DFT results

Crystal; Space group; Case; Functional; Result
MnTl2O2F; C2/m, monoclinic; -; DFT-r2SCAN; magnetic moment 0.0 Bohr magnetons per atom
WS2 (tungsten(IV) sulfide); -; isolated sheet; DFT (LDA); ionisation energy 5.9 eV
Al5Ni4Co; P4/mmm, tetragonal; under uniaxial strain of -0.5% in the [100] direction; DFT-PBEsol; mean atomic volume 12 Å³ per atom
Ca2PbSnF8; P4mm; -; HSE06@PBE; calculated Eg^dir 4.324 eV